short-circuited Al(001)/KNbO3(001)/Al(001) capacitor with a tetragonal P4mm film, 17 cation planes thick, ending in NbO2, fcc Al strained to fit the film, abrupt single-domain model
functional: r2SCAN+rVV10
remark: not checked against measurements
out-of-plane strain at the film centre with respect to bulk constrained to the same in-plane lattice: -0.1 %
bulk-averaged out-of-plane polar cation–anion offset Δz_bulk: 0.14 angstrom